DFT results

Task: estimate the rev-vdW-DF2 result for scission of surface-bound SiCl3CH3 into surface-bound CH3 and SiCl3 on W(110) (remark: not checked against measurements).
Answer: reaction energy (each species adsorbed separately) -1.67 eV

Q: What does r2SCAN give for the recoil ejection of SiHF2 from the surface of H/Si(111) (initially one H atop each surface Si) with 1.7 × 10¹⁴ cm⁻² of added HF (whole SiHF2 group kicked along the outward surface normal, 1 Si–Si bond to the surface, group's Si atom 0.65 Å below the topmost atom, 1.15 nm² cell, 0 K) (remark: Bader's method divides the host's own bonds unreliably)?
A: The Bader charge of the kicked Si (before the kick) is 2.07 e and the mean Bader charge of the Si bonded to it (before the kick) is 0.13 e.

Task: estimate the PBE0-D3(BJ)/SMD//B3LYP-D4 with 12 explicit outer waters result for the conversion of aqueous [Cu(H2O)6]²⁺ to [Cu(NO3)(H2O)5]⁺ by uptake of NO3⁻ and loss of H2O (ligand, in any protonation state: nitrate) (remark: the same calculation in ωB97M-V/SMD missed its lab check; the method's mean absolute error on like measurements is 2.2 log units).
Answer: log10 of the binding constant at 25 °C 1.8

Q: What does r²SCAN+rVV10//rev-vdW-DF2 give for the reaction BO* → B* + O* on Rh(111) (remark: not checked against measurements; the slab's lower magnetic state isn't used)?
A: The reaction energy (each species adsorbed separately) is 0.86 eV.

Task: estimate the harmonic transition-state theory on rev-vdW-DF2 result for loss of the cyclic CCHCHCHCHCH ligand from adsorbed Mo(cyclo-CCHCHCHCHCH) to the Mo(111) surface, leaving Mo* (remark: this method missed its lab check on barriers; no saddle was found on the path).
Answer: log10 of the forward rate constant in s⁻¹ (200 °C) 3.1, log10 of the forward rate constant in s⁻¹ (300 °C) 5.1, log10 of the forward rate constant in s⁻¹ (400 °C) 6.6 and log10 of the backward rate constant in s⁻¹ (300 °C, per site at unit coverages) 10.0

Task: estimate the HSE06 ΔSCF on r²SCAN geometries result for C on O's site in MgO (Fm-3m) (charge -2, atom: O with 6 Mg at 2.02 to 2.19 Å, 3.1 Å from the defect) (remark: such values missed their lab check).
Answer: core-level O 1s binding-energy shift (relative to the perfect crystal) -1.14 eV

Q: What does r²SCAN+rVV10 give for initially clean Ge(100)-p(2×2) with buckled dimers after adsorption of 7.8 H atoms per nm² (1.28 nm² slab cell) (remark: a rebuilt layer, which a real surface needn't reach; this method missed its lab check on level shifts)?
A: The shift of the vacuum level from the unmodified surface (against the potential deep in the slab) is -0.21 eV.

Task: estimate the ωB97M-V/C-PCM//B3LYP-D4 result for the conversion of Si(OH)(NH2)2(NHSiH3) and H2O to SiH3(NH2) and Si(OH)2(NH2)2 in an aqueous medium (solutes in molecular (undissociated) form, 1 M in pure water, implicit solvation only) (remark: checked against only a few measurements).
Answer: Gibbs energy of reaction at 25 °C -42.7 kJ/mol

Task: estimate the r²SCAN+rVV10 result for the antipolar Pbca phase of Hf0.5Zr0.5O2 with 6.25% Ge substitution on the cation sublattice (lattice-matched to the polar phase's (111) plane under +2% biaxial strain, own minimum-energy orientation, cation disorder from a single Hf15Zr15Ge2O64 SQS) (remark: not checked against measurements).
Answer: energy relative to the polar Pca21 film 36.5 meV per formula unit

Task: estimate the r²SCAN + Boltzmann transport with electron-phonon scattering result for TaB (Cmcm) (unit cell chosen so that c < a < b) (remark: this method missed its lab check on Hall coefficients for a constant mean free path).
Answer: ordinary weak-field Hall coefficient at 295 K (negative if electron-like) (field along a) -5.59 ×10⁻¹⁰ m³/C, ordinary weak-field Hall coefficient at 295 K (negative if electron-like) (field along b) -3.42 ×10⁻¹⁰ m³/C, ordinary weak-field Hall coefficient at 295 K (negative if electron-like) (field along c) -8.49 ×10⁻¹⁰ m³/C, ordinary weak-field Hall coefficient at 295 K (negative if electron-like) (averaged over directions) -5.83 ×10⁻¹⁰ m³/C and phonon-limited Hall mobility at 295 K (from the means over directions) 66 cm²/(V s)

Task: estimate the rev-vdW-DF2 with HSE06 band edges result for the As_i defect in MgAl2O4 spinel (μ_i = μ_i(pure element) for every species) (remark: a lower state may be missing; an unsure finite-size correction; not checked against measurements).
Answer: formation energy with Fermi level in mid gap 8.15 eV and most stable charge with Fermi level in mid gap 3 e

Task: estimate the PBEsol + transition-state theory with r²SCAN vibrations result for Al vacancy pair in Al (Fm-3m) (remark: the same calculation in r2SCAN missed its lab check on diffusion in compounds, but not in pure metals).
Answer: log10 of the defect's own diffusion coefficient in cm²/s at 300 °C -5.6